Simulation summary

first TS in the Si-Ge bond-breaking reaction of NH2O⁻(aq) with the SiGe model cluster Si(OH)3-GeH3, 3 further explicit waters, etchant at 1 mol/L, associative path; at this point: Si-O forms
functional: ωB97M-V/SMD//B3LYP-D4
Wiberg bond index of the Si–Ge bond to the leaving group: 0.84
IAO atomic charge at the Si centre: 1.57 e
charge of the departing Ge atom in the intrinsic atomic orbital basis: 0.09 e
Wiberg bond index (WBI) for the incipient Si–O bond: 0.23

second intermediate of Si–Ge bond hydrolysis assisted by NH3 in Si(OH)3–GeH3 (SiGe cluster model) in aqueous solution, 3 further explicit waters, etchant at 1 mol/L, associative path; at this point: adduct
functional: ωB97M-V/SMD//B3LYP-D4
Wiberg bond index of the Si–Ge bond to the leaving group: 0.82
IAO atomic charge at the Si centre: 1.57 e
charge of the departing Ge atom in the intrinsic atomic orbital basis: 0.07 e